Relaxed structures from a DFT study of Al substituting for Ta at the (10-12) twin boundary in WC-type TaN

They can include metastable forms and reference structures, such as a clean host or a free molecule. Learned potentials proposed many of the starting structures, and made any amorphous part.

A periodic cell (AlN88Ta87), relaxed in r2SCAN with the first 24 atoms held:
176
Lattice="5.873 5.8473 0 -5.873 5.8473 0 0 0 28.5803" pbc="T T T"
N 0 0.458 0.198
Ta -4.405 4.554 0.207
Ta -1.468 4.554 0.207
Ta 1.468 4.554 0.207
Ta 4.405 4.554 0.207
N -2.937 6.305 0.198
N 0 6.305 0.198
N 2.937 6.305 0.198
N -2.936 3.952 1.612
N 0 3.952 1.612
N 2.936 3.952 1.612
N 0 9.799 1.612
Ta 0 1.854 1.79
Ta -2.937 7.701 1.79
Ta 0 7.701 1.79
Ta 2.937 7.701 1.79
N -4.405 5.144 26.833
N -1.468 5.144 26.833
N 1.468 5.143 26.833
N 4.405 5.144 26.833
Ta -4.405 7.285 27.566
Ta -1.468 7.285 27.566
Ta 1.468 7.285 27.566
Ta 4.405 7.285 27.566
N -4.405 6.339 2.823
N -1.468 6.339 2.823
N 1.468 6.339 2.823
N 4.405 6.338 2.823
Ta -1.468 4.139 3.148
Ta 1.468 4.139 3.148
Ta -1.468 9.986 3.148
Ta 1.468 9.986 3.148
N 0 2.699 4.007
N -2.937 8.546 4.007
N 0 8.546 4.007
N 2.936 8.546 4.007
Ta 0 0.532 4.384
Ta -2.937 6.38 4.384
Ta 0 6.38 4.384
Ta 2.937 6.379 4.384
N -4.406 4.924 5.242
N -1.469 4.924 5.242
N 1.468 4.924 5.242
N 4.404 4.924 5.242
Ta -1.468 2.744 5.659
Ta 1.468 2.744 5.66
Ta -1.468 8.592 5.66
Ta 1.468 8.592 5.66
N -0.001 1.292 6.498
N -2.937 7.14 6.498
N 0 7.14 6.498
N 2.936 7.139 6.498
Ta -2.937 4.96 6.91
Ta -0.001 4.96 6.91
Ta 2.936 4.959 6.911
Ta 0 10.806 6.911
N -1.469 3.511 7.755
N 1.468 3.511 7.757
N -1.469 9.36 7.758
N 1.467 9.358 7.757
Ta -4.404 7.175 8.166
Ta -1.469 7.177 8.167
Ta 1.467 7.175 8.166
Ta 4.404 7.173 8.165
N -2.937 5.726 9.005
N -0.001 5.726 9.005
N 2.933 5.725 9.003
N 0.003 11.573 9.003
Ta -2.937 3.538 9.427
Ta -0.001 3.539 9.427
Ta 2.935 3.539 9.437
Ta 0 9.386 9.437
N -1.469 2.099 10.253
N 1.474 2.098 10.262
N 1.462 7.946 10.262
N -1.469 7.96 10.259
Ta -4.405 5.749 10.667
Ta 1.467 5.749 10.666
Ta 4.404 5.744 10.663
Ta -1.469 5.754 10.659
N -2.938 4.308 11.546
N 0.001 4.308 11.546
N 2.931 4.318 11.551
N 0.005 10.166 11.551
Ta -0.007 2.135 11.948
Ta 2.943 7.982 11.948
Ta -2.942 7.976 11.971
Ta 0.005 7.977 11.971
N -4.411 6.564 12.545
N -1.469 6.558 12.541
N 1.474 6.564 12.545
N 4.404 6.562 12.526
Al 4.404 4.572 13.165
Ta -4.416 4.417 13.296
Ta -1.469 4.384 13.262
Ta 1.478 4.417 13.296
N 3.002 5.305 14.43
N -0.067 11.153 14.43
N -2.96 5.385 14.479
N 0.022 5.385 14.479
Ta -1.469 7 14.515
Ta 4.404 7.103 14.477
Ta -4.401 7.22 14.471
Ta 1.464 7.22 14.471
N -0.003 1.872 15.892
N 2.939 7.719 15.892
N -2.931 7.767 15.889
N -0.006 7.767 15.889
Ta -2.931 3.979 16.077
Ta -0.006 3.979 16.077
Ta 2.888 4.021 16.082
Ta 0.047 9.869 16.082
N -4.406 5.349 17.107
N 1.469 5.349 17.107
N -1.469 5.376 17.088
N 4.405 5.363 17.109
Ta -1.469 1.705 17.43
Ta 1.465 1.706 17.427
Ta -1.469 7.578 17.43
Ta 1.47 7.553 17.427
N -2.933 3.149 18.286
N -0.003 3.15 18.286
N 2.936 3.151 18.294
N 0.001 8.998 18.293
Ta -2.935 5.32 18.666
Ta -0.002 5.32 18.666
Ta 2.939 5.317 18.676
Ta -0.004 11.165 18.676
N -4.405 6.773 19.525
N -1.468 6.775 19.523
N 1.468 6.773 19.526
N 4.405 6.772 19.529
Ta -1.469 3.108 19.94
Ta 1.466 3.106 19.943
Ta -1.469 8.954 19.946
Ta 1.469 8.953 19.942
N -2.937 4.558 20.78
N 0 4.558 20.78
N 2.936 4.558 20.784
N 0 10.405 20.784
Ta 0 0.892 21.195
Ta -2.937 6.739 21.193
Ta 0 6.739 21.193
Ta 2.937 6.739 21.195
N -1.468 2.34 22.04
N 1.468 2.34 22.041
N -1.468 8.186 22.041
N 1.468 8.187 22.04
Ta -4.405 4.523 22.45
Ta -1.468 4.523 22.448
Ta 1.468 4.523 22.45
Ta 4.405 4.523 22.451
N 0 0.126 23.29
N -2.937 5.973 23.289
N 0 5.973 23.289
N 2.936 5.973 23.29
Ta 0 2.313 23.714
Ta -2.937 8.16 23.714
Ta 0 8.16 23.714
Ta 2.937 8.16 23.714
N -1.469 3.752 24.544
N 1.468 3.752 24.544
N -1.468 9.599 24.545
N 1.468 9.6 24.545
Ta -4.405 5.947 24.952
Ta -1.468 5.947 24.952
Ta 1.468 5.947 24.952
Ta 4.405 5.947 24.952
N 0 1.536 25.83
N -2.937 7.384 25.83
N 0 7.384 25.83
N 2.936 7.384 25.83
Ta -2.937 3.707 26.247
Ta 0 3.707 26.247
Ta 2.937 3.707 26.247
Ta 0 9.554 26.247

A periodic cell (AlN88Ta87), relaxed in r2SCAN with the first 24 atoms held:
176
Lattice="5.873 5.8473 0 -5.873 5.8473 0 0 0 28.5803" pbc="T T T"
N 0 0.458 0.198
Ta -4.405 4.554 0.207
Ta -1.468 4.554 0.207
Ta 1.468 4.554 0.207
Ta 4.405 4.554 0.207
N -2.937 6.305 0.198
N 0 6.305 0.198
N 2.937 6.305 0.198
N -2.936 3.952 1.612
N 0 3.952 1.612
N 2.936 3.952 1.612
N 0 9.799 1.612
Ta 0 1.854 1.79
Ta -2.937 7.701 1.79
Ta 0 7.701 1.79
Ta 2.937 7.701 1.79
N -4.405 5.144 26.833
N -1.468 5.144 26.833
N 1.468 5.143 26.833
N 4.405 5.144 26.833
Ta -4.405 7.285 27.566
Ta -1.468 7.285 27.566
Ta 1.468 7.285 27.566
Ta 4.405 7.285 27.566
N -4.405 6.341 2.825
N -1.469 6.341 2.825
N 1.468 6.341 2.825
N 4.405 6.341 2.825
Ta -1.468 4.141 3.149
Ta 1.468 4.141 3.149
Ta -1.468 9.989 3.149
Ta 1.468 9.989 3.149
N 0 2.703 4.01
N -2.937 8.55 4.01
N 0 8.55 4.01
N 2.936 8.55 4.01
Ta 0 0.537 4.386
Ta -2.936 6.384 4.386
Ta 0 6.384 4.386
Ta 2.937 6.384 4.386
N -4.405 4.93 5.245
N -1.469 4.93 5.245
N 1.468 4.93 5.245
N 4.404 4.93 5.245
Ta -1.468 2.75 5.663
Ta 1.468 2.75 5.663
Ta -1.468 8.598 5.662
Ta 1.468 8.598 5.663
N 0 1.299 6.502
N -2.937 7.146 6.502
N 0 7.146 6.502
N 2.936 7.146 6.502
Ta -2.937 4.967 6.914
Ta 0 4.967 6.914
Ta 2.936 4.967 6.914
Ta 0 10.814 6.914
N -1.469 3.519 7.762
N 1.468 3.519 7.762
N -1.469 9.366 7.761
N 1.468 9.366 7.762
Ta -4.405 7.183 8.171
Ta -1.469 7.184 8.17
Ta 1.468 7.183 8.171
Ta 4.404 7.184 8.171
N -2.937 5.735 9.012
N 0 5.735 9.012
N 2.936 5.734 9.012
N 0 11.582 9.012
Ta -2.937 3.548 9.436
Ta 0 3.548 9.436
Ta 2.935 3.548 9.435
Ta 0 9.395 9.435
N -1.469 2.11 10.268
N 1.467 2.109 10.268
N -1.469 7.957 10.264
N 1.469 7.957 10.268
Ta -4.405 5.763 10.676
Ta -1.469 5.764 10.674
Ta 1.467 5.763 10.676
Ta 4.404 5.762 10.673
N -2.938 4.328 11.555
N 0 4.328 11.555
N 2.937 4.325 11.553
N -0.001 10.172 11.553
Ta -0.002 2.156 11.971
Ta -2.938 8.002 11.967
Ta 0.001 8.002 11.967
Ta 2.938 8.004 11.972
N -4.408 6.569 12.562
N -1.469 6.571 12.554
N 1.47 6.569 12.562
N 4.404 6.563 12.556
Ta -4.404 4.424 13.293
Ta -1.469 4.429 13.288
Ta 1.466 4.424 13.293
Ta 4.404 4.422 13.281
N -2.937 5.41 14.499
N -0.001 5.41 14.5
N 2.941 5.396 14.507
Ta 4.404 7.129 14.52
Ta -4.386 7.174 14.513
Ta -1.469 7.169 14.51
Ta 1.449 7.174 14.513
N -0.005 11.243 14.507
N 0.002 1.891 15.918
N 2.934 7.738 15.918
N -2.868 7.755 15.957
N -0.07 7.755 15.957
Ta -2.95 3.999 16.079
Ta 0.012 3.999 16.079
Ta 2.874 4.004 16.082
Ta 0.061 9.851 16.082
N -1.469 5.346 17.107
N 4.404 5.343 17.107
N -4.393 5.364 17.116
N 1.456 5.364 17.116
Ta -1.469 1.707 17.442
Ta 1.48 1.723 17.446
Al -1.468 7.355 17.384
Ta 1.456 7.57 17.446
N -2.932 3.149 18.298
N -0.005 3.149 18.298
N 2.913 3.175 18.307
N 0.023 9.023 18.307
Ta -2.934 5.309 18.681
Ta -0.004 5.31 18.681
Ta 2.93 5.315 18.671
Ta 0.005 11.163 18.671
N -4.402 6.77 19.522
N -1.468 6.767 19.525
N 1.465 6.77 19.522
N 4.404 6.771 19.533
Ta -1.469 3.104 19.949
Ta 1.472 3.107 19.944
Ta -1.469 8.934 19.897
Ta 1.464 8.954 19.944
N -2.938 4.553 20.788
N 0.001 4.553 20.788
N 2.94 4.552 20.776
N -0.004 10.399 20.776
Ta -0.001 0.886 21.195
Ta -2.931 6.735 21.19
Ta -0.006 6.735 21.19
Ta 2.937 6.734 21.195
N -1.468 2.333 22.044
N 1.469 2.336 22.043
N -1.468 8.185 22.028
N 1.468 8.184 22.043
Ta -4.405 4.52 22.449
Ta 1.469 4.52 22.449
Ta 4.405 4.514 22.439
Ta -1.468 4.52 22.453
N -0.001 0.12 23.288
N -2.937 5.97 23.29
N 0 5.97 23.29
N 2.938 5.968 23.288
Ta 0 2.309 23.714
Ta -2.936 8.156 23.71
Ta 0 8.156 23.71
Ta 2.936 8.157 23.714
N -1.469 3.749 24.546
N 1.468 3.749 24.545
N -1.468 9.597 24.541
N 1.468 9.597 24.545
Ta 4.405 5.943 24.949
Ta -4.405 5.945 24.951
Ta -1.468 5.945 24.952
Ta 1.468 5.945 24.951
N 0 1.534 25.831
N -2.937 7.382 25.83
N 0 7.382 25.83
N 2.937 7.381 25.831
Ta -2.937 3.706 26.247
Ta 0 3.706 26.247
Ta 2.937 3.705 26.246
Ta 0 9.553 26.246

A periodic cell (AlN88Ta87), relaxed in r2SCAN with the first 24 atoms held:
176
Lattice="5.873 5.8473 0 -5.873 5.8473 0 0 0 28.5803" pbc="T T T"
N 0 0.458 0.198
Ta -4.405 4.554 0.207
Ta -1.468 4.554 0.207
Ta 1.468 4.554 0.207
Ta 4.405 4.554 0.207
N -2.937 6.305 0.198
N 0 6.305 0.198
N 2.937 6.305 0.198
N -2.936 3.952 1.612
N 0 3.952 1.612
N 2.936 3.952 1.612
N 0 9.799 1.612
Ta 0 1.854 1.79
Ta -2.937 7.701 1.79
Ta 0 7.701 1.79
Ta 2.937 7.701 1.79
N -4.405 5.144 26.833
N -1.468 5.144 26.833
N 1.468 5.143 26.833
N 4.405 5.144 26.833
Ta -4.405 7.285 27.566
Ta -1.468 7.285 27.566
Ta 1.468 7.285 27.566
Ta 4.405 7.285 27.566
N -4.405 6.339 2.824
N -1.468 6.339 2.824
N 1.468 6.339 2.824
N 4.404 6.339 2.824
Ta -1.468 4.139 3.149
Ta 1.468 4.139 3.149
Ta -1.468 9.986 3.149
Ta 1.468 9.986 3.148
N 0 2.699 4.008
N -2.937 8.547 4.008
N -0.001 8.547 4.008
N 2.936 8.546 4.007
Ta 0 0.533 4.385
Ta -2.936 6.38 4.385
Ta 0 6.38 4.385
Ta 2.937 6.38 4.386
N -4.405 4.925 5.242
N -1.468 4.925 5.242
N 1.469 4.924 5.244
N 4.403 4.924 5.243
Ta -1.468 2.745 5.66
Ta 1.469 2.744 5.662
Ta -1.469 8.592 5.662
Ta 1.468 8.592 5.66
N -0.001 1.293 6.497
N -2.937 7.141 6.496
N 0 7.14 6.497
N 2.936 7.139 6.499
Ta -2.937 4.961 6.91
Ta 0 4.961 6.912
Ta 2.936 4.957 6.918
Ta -0.001 10.808 6.912
N -1.468 3.513 7.755
N 1.47 3.511 7.76
N -1.471 9.359 7.76
N 1.468 9.361 7.755
Ta -4.407 7.179 8.171
Ta -1.467 7.179 8.171
Ta 1.468 7.175 8.167
Ta 4.404 7.175 8.167
N -2.937 5.727 9.005
N 0.003 5.727 9.001
N 2.936 5.723 9.009
N -0.003 11.574 9.001
Ta -2.937 3.543 9.429
Ta 0.004 3.536 9.43
Ta -0.004 9.383 9.43
Ta 2.936 3.527 9.453
N -1.473 2.106 10.256
N 1.473 2.11 10.253
N -1.473 7.957 10.253
N 1.473 7.953 10.256
Ta -4.41 5.758 10.664
Ta -1.464 5.758 10.665
Ta 1.47 5.753 10.671
Ta 4.403 5.754 10.671
N -2.937 4.332 11.547
N 0.004 4.316 11.548
N -0.004 10.164 11.548
N 2.936 4.309 11.552
Ta 0.002 2.154 11.953
Al -2.936 7.949 11.959
Ta -0.002 8.001 11.953
Ta 2.936 8.013 11.96
N -4.374 6.568 12.524
N -1.499 6.568 12.524
N 1.47 6.579 12.538
N 4.403 6.58 12.538
Ta 1.488 4.405 13.282
Ta 4.383 4.405 13.282
Ta -4.415 4.459 13.281
Ta -1.459 4.459 13.281
Ta -4.391 7.275 14.424
Ta -1.482 7.275 14.424
N -2.937 5.41 14.476
N 0.014 5.41 14.469
N 2.936 5.432 14.492
Ta 1.461 7.147 14.493
Ta 4.413 7.148 14.493
N -0.015 11.257 14.469
N 0.002 1.913 15.892
N -2.937 7.765 15.897
N -0.003 7.761 15.892
N 2.936 7.765 15.894
Ta -2.937 4.02 16.06
Ta -0.005 4.014 16.064
Ta 2.936 4.015 16.062
Ta 0.004 9.862 16.064
N -4.405 5.36 17.112
N -1.469 5.36 17.112
N 1.468 5.372 17.105
N 4.405 5.371 17.105
Ta -1.468 1.721 17.429
Ta 1.468 1.713 17.416
Ta -1.469 7.56 17.416
Ta 1.467 7.568 17.429
N -2.937 3.155 18.292
N 0.004 3.154 18.288
N 2.936 3.154 18.287
N -0.004 9.001 18.288
Ta -2.937 5.319 18.667
Ta 0 5.322 18.665
Ta 2.936 5.324 18.664
Ta -0.001 11.169 18.665
N -4.404 6.778 19.521
N -1.468 6.778 19.521
N 1.468 6.777 19.525
N 4.405 6.777 19.525
Ta -1.468 3.109 19.942
Ta 1.469 3.108 19.938
Ta -1.469 8.955 19.938
Ta 1.467 8.956 19.942
N -2.937 4.561 20.781
N 0 4.561 20.78
N 2.937 4.561 20.779
N 0 10.408 20.78
Ta 0 0.893 21.191
Ta -2.936 6.74 21.191
Ta 0 6.74 21.191
Ta 2.937 6.74 21.192
N -1.468 2.341 22.04
N 1.469 2.341 22.039
N -1.468 8.188 22.039
N 1.468 8.188 22.04
Ta -4.405 4.525 22.448
Ta -1.468 4.525 22.448
Ta 1.468 4.524 22.447
Ta 4.405 4.524 22.447
N 0 0.126 23.289
N -2.937 5.974 23.289
N 0 5.974 23.289
N 2.937 5.974 23.289
Ta 0 2.314 23.712
Ta -2.936 8.161 23.712
Ta 0 8.161 23.713
Ta 2.937 8.161 23.713
N -1.468 3.753 24.544
N 1.468 3.753 24.544
N -1.468 9.6 24.544
N 1.468 9.6 24.544
Ta -4.405 5.947 24.951
Ta -1.468 5.947 24.951
Ta 1.468 5.947 24.951
Ta 4.405 5.947 24.951
N 0 1.537 25.83
N -2.937 7.384 25.83
N 0 7.384 25.83
N 2.937 7.384 25.83
Ta -2.937 3.707 26.247
Ta 0 3.707 26.246
Ta 2.937 3.707 26.246
Ta 0 9.555 26.246

A periodic cell (AlN88Ta87), relaxed in r2SCAN with the first 24 atoms held:
176
Lattice="5.873 5.8473 0 -5.873 5.8473 0 0 0 28.5803" pbc="T T T"
N 0 0.458 0.198
Ta -4.405 4.554 0.207
Ta -1.468 4.554 0.207
Ta 1.468 4.554 0.207
Ta 4.405 4.554 0.207
N -2.937 6.305 0.198
N 0 6.305 0.198
N 2.937 6.305 0.198
N -2.936 3.952 1.612
N 0 3.952 1.612
N 2.936 3.952 1.612
N 0 9.799 1.612
Ta 0 1.854 1.79
Ta -2.937 7.701 1.79
Ta 0 7.701 1.79
Ta 2.937 7.701 1.79
N -4.405 5.144 26.833
N -1.468 5.144 26.833
N 1.468 5.143 26.833
N 4.405 5.144 26.833
Ta -4.405 7.285 27.566
Ta -1.468 7.285 27.566
Ta 1.468 7.285 27.566
Ta 4.405 7.285 27.566
N -4.405 6.342 2.822
N -1.468 6.342 2.822
N 1.468 6.342 2.822
N 4.405 6.342 2.822
Ta -1.468 4.143 3.146
Ta 1.468 4.143 3.146
Ta -1.468 9.99 3.146
Ta 1.468 9.99 3.146
N 0 2.704 4.006
N -2.937 8.552 4.006
N 0 8.552 4.006
N 2.936 8.552 4.006
Ta 0 0.539 4.382
Ta -2.936 6.386 4.382
Ta 0 6.386 4.382
Ta 2.937 6.386 4.382
N -4.405 4.932 5.24
N -1.469 4.932 5.24
N 1.468 4.933 5.24
N 4.404 4.932 5.24
Ta -1.468 2.753 5.656
Ta 1.468 2.753 5.656
Ta -1.468 8.601 5.656
Ta 1.468 8.601 5.656
N 0 1.303 6.495
N -2.937 7.15 6.495
N 0 7.15 6.495
N 2.936 7.15 6.495
Ta -2.937 4.971 6.907
Ta 0 4.971 6.906
Ta 2.936 4.971 6.906
Ta 0 10.818 6.906
N -1.469 3.524 7.753
N 1.468 3.524 7.753
N -1.468 9.372 7.753
N 1.468 9.372 7.753
Ta -4.406 7.189 8.161
Ta -1.468 7.189 8.161
Ta 1.468 7.189 8.161
Ta 4.404 7.189 8.161
N -2.937 5.741 9.002
N 0 5.74 9.001
N 2.936 5.742 9.001
N 0 11.588 9.002
Ta -2.937 3.555 9.426
Ta -0.002 3.555 9.425
Ta 2.936 3.554 9.424
Ta 0.001 9.402 9.425
N -1.47 2.117 10.257
N 1.465 2.118 10.253
N -1.466 7.965 10.253
N 1.469 7.964 10.257
Ta -4.405 5.771 10.661
Ta -1.469 5.771 10.661
Ta 1.469 5.769 10.66
Ta 4.403 5.769 10.66
N -2.937 4.338 11.541
N -0.002 4.333 11.545
N 2.936 4.334 11.533
N 0.002 10.181 11.545
Ta -0.001 2.161 11.959
Ta -2.937 8.018 11.952
Ta 0 8.008 11.959
Ta 2.936 8.009 11.959
N -4.401 6.582 12.543
N -1.473 6.582 12.542
N 1.465 6.576 12.538
N 4.407 6.576 12.538
Ta 1.448 4.434 13.261
Ta 4.423 4.434 13.261
Ta -4.382 4.459 13.285
Ta -1.492 4.46 13.284
N 0.005 5.435 14.491
N 2.936 5.404 14.477
N -2.937 5.476 14.524
Ta -4.401 7.207 14.492
Ta -1.473 7.206 14.493
Ta 1.466 7.155 14.488
Ta 4.406 7.156 14.488
N -0.006 11.282 14.491
N 0.031 1.943 15.909
N 2.936 7.746 15.901
N -0.032 7.79 15.909
N -2.937 7.935 15.934
Ta -0.061 4.027 16.04
Al 2.936 4.323 16.037
Ta 0.06 9.874 16.039
Ta -2.937 4.012 16.066
N 1.471 5.319 17.084
N 4.401 5.319 17.084
N -4.408 5.382 17.11
N -1.466 5.382 17.11
Ta -1.465 1.708 17.43
Ta 1.464 7.555 17.43
Ta 1.489 1.705 17.462
Ta -1.489 7.552 17.462
N -2.937 3.135 18.294
N 0.002 3.133 18.293
N -0.002 8.98 18.293
N 2.937 3.095 18.406
Ta -2.937 5.312 18.676
Ta 0.009 5.298 18.668
Ta 2.936 5.272 18.672
Ta -0.01 11.146 18.668
N 1.474 6.748 19.519
N 4.4 6.748 19.518
N -4.41 6.755 19.535
N -1.463 6.755 19.536
Ta -1.471 3.091 19.946
Ta 1.47 8.938 19.946
Ta 1.469 3.085 19.969
Ta -1.469 8.933 19.968
N -2.937 4.541 20.784
N -0.001 4.543 20.788
N 2.936 4.54 20.796
N 0.001 10.39 20.788
Ta -0.004 0.874 21.198
Ta -2.937 6.719 21.207
Ta 0.004 6.721 21.198
Ta 2.936 6.721 21.192
N -1.47 2.326 22.041
N 1.47 8.174 22.041
N 1.467 2.324 22.051
N -1.467 8.171 22.051
Ta -4.405 4.511 22.454
Ta -1.468 4.511 22.454
Ta 1.468 4.512 22.458
Ta 4.405 4.512 22.458
N 0 0.115 23.293
N -2.937 5.961 23.295
N 0 5.963 23.293
N 2.936 5.964 23.291
Ta -0.001 2.303 23.718
Ta -2.937 8.151 23.721
Ta 0.001 8.151 23.718
Ta 2.937 8.151 23.716
N -1.469 3.745 24.547
N 1.468 3.745 24.549
N -1.468 9.592 24.549
N 1.468 9.592 24.547
Ta -4.405 5.941 24.954
Ta -1.468 5.941 24.954
Ta 1.468 5.941 24.954
Ta 4.405 5.941 24.954
N 0 1.532 25.831
N -2.937 7.38 25.832
N 0 7.38 25.832
N 2.936 7.38 25.831
Ta -2.937 3.704 26.248
Ta 0 3.704 26.249
Ta 2.937 3.704 26.25
Ta 0 9.552 26.249

A periodic cell (AlN88Ta87), relaxed in r2SCAN with the first 24 atoms held:
176
Lattice="5.873 5.8473 0 -5.873 5.8473 0 0 0 28.5803" pbc="T T T"
N 0 0.458 0.198
Ta -4.405 4.554 0.207
Ta -1.468 4.554 0.207
Ta 1.468 4.554 0.207
Ta 4.405 4.554 0.207
N -2.937 6.305 0.198
N 0 6.305 0.198
N 2.937 6.305 0.198
N -2.936 3.952 1.612
N 0 3.952 1.612
N 2.936 3.952 1.612
N 0 9.799 1.612
Ta 0 1.854 1.79
Ta -2.937 7.701 1.79
Ta 0 7.701 1.79
Ta 2.937 7.701 1.79
N -4.405 5.144 26.833
N -1.468 5.144 26.833
N 1.468 5.143 26.833
N 4.405 5.144 26.833
Ta -4.405 7.285 27.566
Ta -1.468 7.285 27.566
Ta 1.468 7.285 27.566
Ta 4.405 7.285 27.566
N -4.405 6.348 2.829
N -1.468 6.348 2.829
N 1.468 6.348 2.829
N 4.405 6.348 2.828
Ta -1.468 4.149 3.151
Ta 1.468 4.149 3.151
Ta -1.468 9.996 3.151
Ta 1.468 9.996 3.151
N 0 2.714 4.013
N -2.937 8.561 4.014
N 0 8.561 4.014
N 2.936 8.562 4.013
Ta 0 0.549 4.389
Ta -2.936 6.395 4.391
Ta 0 6.396 4.391
Ta 2.937 6.396 4.39
N -4.404 4.944 5.248
N -1.469 4.945 5.249
N 1.467 4.944 5.248
N 4.404 4.944 5.246
Ta -1.468 2.767 5.666
Ta 1.468 2.766 5.667
Ta -1.468 8.612 5.668
Ta 1.469 8.613 5.667
N 0 1.318 6.504
N -2.935 7.163 6.508
N -0.002 7.163 6.508
N 2.936 7.166 6.504
Ta -2.936 4.986 6.923
Ta -0.001 4.986 6.923
Ta 2.936 4.987 6.916
Ta 0 10.834 6.916
N -1.469 3.544 7.768
N 1.466 3.541 7.764
N -1.469 9.386 7.76
N 1.469 9.389 7.764
Ta -4.404 7.206 8.176
Ta -1.469 7.199 8.186
Ta 1.467 7.206 8.176
Ta 4.404 7.211 8.172
N -2.931 5.759 9.029
N -0.007 5.759 9.029
N 2.935 5.761 9.008
N 0.001 11.609 9.008
Ta -2.935 3.578 9.447
Ta -0.003 3.579 9.448
Ta 2.937 3.573 9.432
Ta -0.001 9.42 9.432
N -1.469 2.148 10.265
N 1.472 2.137 10.265
N -1.469 7.975 10.277
N 1.463 7.984 10.265
Ta -4.402 5.787 10.676
Ta -1.469 5.802 10.742
Ta 1.464 5.787 10.677
Ta 4.404 5.797 10.659
N 2.944 4.361 11.518
N -0.008 10.209 11.518
N -2.945 4.354 11.569
N 0.007 4.355 11.569
Ta 0.004 2.183 11.976
Ta -2.938 8.032 11.957
Ta 0 8.031 11.956
Ta 2.932 8.03 11.976
N -4.404 6.588 12.555
N 1.467 6.588 12.555
N 4.405 6.605 12.55
N -1.469 6.674 12.732
Ta 4.405 4.478 13.242
Ta 1.517 4.357 13.269
Ta 1.419 10.205 13.269
Ta -1.469 4.54 13.377
N -3.035 5.253 14.465
N 0.098 5.252 14.465
N 2.935 5.38 14.493
Ta -4.384 7.063 14.515
Ta 1.446 7.063 14.515
Ta 4.404 7.161 14.506
Al -1.469 7.811 14.456
N 0.001 11.227 14.494
N -2.908 7.696 15.832
N -0.03 7.695 15.832
N 0.013 1.858 15.899
N 2.922 7.706 15.899
Ta -2.937 3.961 16.079
Ta -0.001 3.961 16.079
Ta 2.938 3.98 16.079
Ta -0.003 9.827 16.079
N -4.403 5.334 17.104
N -1.469 5.314 17.108
N 1.466 5.334 17.104
N 4.404 5.337 17.11
Ta -1.469 1.681 17.436
Ta 1.483 1.683 17.426
Ta -1.469 7.507 17.39
Ta 1.452 7.53 17.426
N -2.941 3.12 18.296
N 0.004 3.12 18.296
N 2.944 3.122 18.266
N -0.009 8.969 18.267
Ta -2.934 5.288 18.668
Ta -0.004 5.289 18.668
Ta 2.935 5.293 18.665
Ta 0.001 11.141 18.665
N -4.402 6.748 19.524
N -1.468 6.749 19.518
N 1.465 6.748 19.524
N 4.405 6.747 19.526
Ta -1.469 3.08 19.944
Ta 1.469 3.08 19.937
Ta -1.469 8.924 19.927
Ta 1.466 8.927 19.937
N -2.937 4.535 20.782
N 0 4.535 20.782
N 2.937 4.534 20.777
N -0.001 10.381 20.777
Ta 0.001 0.869 21.192
Ta -2.936 6.717 21.19
Ta -0.001 6.717 21.19
Ta 2.936 6.717 21.192
N -1.468 2.321 22.04
N 1.469 2.321 22.038
N -1.468 8.169 22.035
N 1.468 8.169 22.038
Ta -4.405 4.505 22.447
Ta -1.468 4.506 22.448
Ta 1.468 4.505 22.447
Ta 4.405 4.504 22.444
N 0 0.11 23.288
N -2.937 5.958 23.288
N 0 5.958 23.288
N 2.937 5.957 23.288
Ta 0 2.299 23.712
Ta -2.936 8.147 23.711
Ta 0 8.147 23.711
Ta 2.936 8.147 23.712
N -1.468 3.742 24.545
N 1.468 3.742 24.544
N -1.468 9.589 24.543
N 1.468 9.589 24.544
Ta -4.405 5.937 24.95
Ta 1.468 5.937 24.95
Ta 4.405 5.937 24.949
Ta -1.468 5.938 24.95
N 0 1.53 25.83
N -2.937 7.378 25.83
N 0 7.378 25.83
N 2.936 7.377 25.83
Ta -2.937 3.702 26.246
Ta 0 3.702 26.246
Ta 2.937 3.702 26.246
Ta 0 9.55 26.246
